First-principles data

Task: estimate the optB88-vdW result for the silver hydride AgH in No. 186 (remark: without LO-TO splitting).
Answer: ω_max(Γ) 947 cm-1

Q: What does r²SCAN+D3(BJ) give for C3BrN in P21/m (at 3 GPa)?
A: The volume is 15.5 Å^3/atom.

Task: estimate the SevenNet-0 (machine-learned potential) result for the Li-Mg-La compound LiMg2La in No. 225 (remark: without LO-TO splitting).
Answer: ω_max(Γ) 174 cm-1

Task: estimate the r2SCAN meta-GGA result for the cobalt palladium nickel silicide CoPd2NiSi4 in No. 6.
Answer: lattice constant a 5.392 Å, unit-cell edge length b 3.315 Å, cell length c 5.938 Å, theoretical density 6.926 g/cm³, average nearest-neighbor distance ⟨dNN⟩ 2.325 Å and lattice angle β of the conventional cell 90.01 °